Simulation summary

amorphous InGaZnO4 (cooled at 270 K/ps), O atom (bonded to 1 In, 1 Ga and 1 Zn; 2.60 Å from the defect) at interstitial H (charge -1; as a hydroxyl; nearest metals Ga at 2.5 Å, Zn at 2.6 Å, Ga at 2.6 Å, In at 2.8 Å and Ga at 3.0 Å) by r2SCAN (remark: not checked against measurements; a learned potential made the glass; metals trap two of the electrons, and in HSE06 such forms are almost never as stable as charge +1; includes a lasting rearrangement of the glass; without the cell's charged background, about 0.2 eV higher per unit of positive charge; with the core hole its sign may differ) => initial-state ΔBE(O 1s) vs. the O mean in the defect-free film 0.02 eV, initial-state oxygen 1s core-electron binding energy minus that of the same atom without the defect -0.02 eV
a-InGaO (In:Ga = 1:1), O atom (bonded to 2 In and 2 Ga; 3.72 Å from the defect) at interstitial H (charge -1; as a hydroxyl; nearest metals Ga at 2.5 Å, In at 2.6 Å, In at 2.8 Å, In at 2.9 Å and In at 3.0 Å) by r2SCAN (remark: not checked against measurements; a learned potential made the glass; metals trap two of the electrons, and in HSE06 such forms are almost never as stable as charge +1; includes a lasting rearrangement of the glass; without the cell's charged background, about 0.2 eV higher per unit of positive charge; with the core hole its sign may differ) => initial-state ΔBE(O 1s) vs. the O mean in the defect-free film -0.19 eV, initial-state oxygen 1s core-electron binding energy minus that of the same atom without the defect -0.12 eV
a-GaZnO (Ga:Zn = 2:1), O atom (bonded to 3 Ga; 2.54 Å from the defect) at interstitial H (charge +1; as a hydroxyl; nearest metals Ga at 2.4 Å, Zn at 2.5 Å, Zn at 2.5 Å, Ga at 2.7 Å and Ga at 2.8 Å) by r2SCAN (remark: not checked against measurements; a learned potential made the glass; without the cell's charged background, about 0.2 eV higher per unit of positive charge; with the core hole its sign may differ) => initial-state ΔBE(O 1s) vs. the O mean in the defect-free film 0.80 eV, initial-state oxygen 1s core-electron binding energy minus that of the same atom without the defect 0.09 eV
a-GaZnO (Ga:Zn = 1:2), O atom (bonded to 4 Zn; 3.11 Å from the defect) at an O vacancy (charge +2; the missing O was bonded to 4 Zn; nearest metals Zn at 2.1 Å, Zn at 2.4 Å, Zn at 2.5 Å, Zn at 2.9 Å and Ga at 3.0 Å) by r2SCAN (remark: not checked against measurements; a learned potential made the glass; includes a lasting rearrangement of the glass; without the cell's charged background, about 0.2 eV higher per unit of positive charge; with the core hole its sign may differ) => initial-state ΔBE(O 1s) vs. the O mean in the defect-free film 0.36 eV, initial-state oxygen 1s core-electron binding energy minus that of the same atom without the defect 0.26 eV
In-Ga-Zn oxide (amorphous, 2:1:1 metal atomic ratio), O atom (bonded to 1 In and 3 Zn; 3.56 Å from the defect) at interstitial H (charge -1; as a hydroxyl; nearest metals Zn at 2.3 Å, In at 2.6 Å, In at 2.7 Å, In at 3.0 Å and In at 3.0 Å) by r2SCAN (remark: not checked against measurements; a learned potential made the glass; it may ionize in a larger cell; metals trap two of the electrons, and in HSE06 such forms are almost never as stable as charge +1; without the cell's charged background, about 0.2 eV higher per unit of positive charge; with the core hole its sign may differ) => initial-state ΔBE(O 1s) vs. the O mean in the defect-free film 0.01 eV, initial-state oxygen 1s core-electron binding energy minus that of the same atom without the defect 0.01 eV
In-Ga-Zn oxide (amorphous, 5:1:6 metal atomic ratio), O atom (bonded to 1 In, 1 Ga and 1 Zn; 2.92 Å from the defect) at an O vacancy holding one H (charge +1; as H on metal; the missing O was bonded to 2 In and 2 Zn; nearest metals Zn at 2.2 Å, In at 2.2 Å, Zn at 2.6 Å, Zn at 2.6 Å and In at 2.7 Å) by r2SCAN (remark: not checked against measurements; a learned potential made the glass; without the cell's charged background, about 0.2 eV higher per unit of positive charge; with the core hole its sign may differ) => initial-state ΔBE(O 1s) vs. the O mean in the defect-free film 0.17 eV, initial-state oxygen 1s core-electron binding energy minus that of the same atom without the defect 0.25 eV
In-Ga-Zn oxide (amorphous, 1:2:1 metal atomic ratio), O atom (bonded to 2 In and 1 Ga; 3.81 Å from the defect) (the lower in shift of 2 such) at an O vacancy holding two H (charge 0; as two H on metals; the missing O was bonded to 3 In; nearest metals In at 2.1 Å, In at 2.1 Å, In at 2.1 Å, Ga at 3.2 Å and Zn at 3.7 Å) by r2SCAN (remark: not checked against measurements; a learned potential made the glass; with the core hole its sign may differ) => initial-state ΔBE(O 1s) vs. the O mean in the defect-free film -0.39 eV, initial-state oxygen 1s core-electron binding energy minus that of the same atom without the defect -0.11 eV
In-Ga-Zn oxide (amorphous, 5:1:3 metal atomic ratio), O atom (bonded to 2 In, 1 Ga and 1 Zn; 2.84 Å from the defect) at interstitial H (charge +1; as a hydroxyl; nearest metals Zn at 2.2 Å, Ga at 2.5 Å, In at 2.7 Å, In at 2.7 Å and In at 2.7 Å) by r2SCAN (remark: not checked against measurements; a learned potential made the glass; the structure isn't a minimum in HSE06; without the cell's charged background, about 0.2 eV higher per unit of positive charge; with the core hole its sign may differ) => initial-state ΔBE(O 1s) vs. the O mean in the defect-free film 0.52 eV, initial-state oxygen 1s core-electron binding energy minus that of the same atom without the defect 0.10 eV
In-Ga-Zn oxide (amorphous, 1:1:2 metal atomic ratio), O atom (bonded to 1 Ga and 3 Zn; 3.28 Å from the defect) at an O vacancy holding one H (charge +1; as H on metal; the missing O was bonded to 1 In, 1 Ga and 2 Zn; nearest metals Zn at 1.9 Å, Ga at 1.9 Å, In at 2.2 Å, Zn at 2.4 Å and In at 3.4 Å) by r2SCAN (remark: not checked against measurements; a learned potential made the glass; without the cell's charged background, about 0.2 eV higher per unit of positive charge; with the core hole its sign may differ) => initial-state ΔBE(O 1s) vs. the O mean in the defect-free film 0.43 eV, initial-state oxygen 1s core-electron binding energy minus that of the same atom without the defect 0.25 eV
a-InGaO (In:Ga = 3:1), O atom (bonded to 4 In; 3.45 Å from the defect) at an O vacancy (charge 0; the missing O was bonded to 2 In and 2 Ga; nearest metals Ga at 1.8 Å, In at 1.9 Å, Ga at 2.2 Å, In at 2.7 Å and Ga at 3.3 Å) by r2SCAN (remark: not checked against measurements; a learned potential made the glass; it may ionize in a larger cell; with the core hole its sign may differ) => initial-state ΔBE(O 1s) vs. the O mean in the defect-free film -0.06 eV, initial-state oxygen 1s core-electron binding energy minus that of the same atom without the defect -0.17 eV
amorphous In-Ga-Zn oxide (In:Ga:Zn = 2:2:1), O atom (bonded to 3 In and 1 Zn; 3.09 Å from the defect) at interstitial H (charge +1; as a hydroxyl; nearest metals Ga at 2.3 Å, Ga at 2.4 Å, Ga at 2.6 Å, Zn at 2.7 Å and In at 2.7 Å) by r2SCAN (remark: not checked against measurements; a learned potential made the glass; without the cell's charged background, about 0.2 eV higher per unit of positive charge; with the core hole its sign may differ) => initial-state ΔBE(O 1s) vs. the O mean in the defect-free film -0.60 eV, initial-state oxygen 1s core-electron binding energy minus that of the same atom without the defect 0.02 eV
In-Ga-Zn oxide (amorphous, 10:1:1 metal atomic ratio), O atom (bonded to 3 In and 1 Ga; 3.32 Å from the defect) at interstitial H (charge -1; as H on metal; nearest metals In at 1.8 Å, In at 1.9 Å, Ga at 3.1 Å, Ga at 3.3 Å and In at 3.3 Å) by r2SCAN (remark: not checked against measurements; a learned potential made the glass; usually not the lowest form at this charge; includes a lasting rearrangement of the glass; without the cell's charged background, about 0.2 eV higher per unit of positive charge; with the core hole its sign may differ) => initial-state ΔBE(O 1s) vs. the O mean in the defect-free film 0.44 eV, initial-state oxygen 1s core-electron binding energy minus that of the same atom without the defect -0.03 eV